DFT (r2SCAN) run on Ce₃Pt₃Sb₄ [I-43d], temperature: 600, carriers: electrons, doping: 19 finished: calculated band gap with spin-orbit coupling = 0.30 eV; vs expt.: Ce3Pt3Sb4 (I-43d): band gap 0.08 eV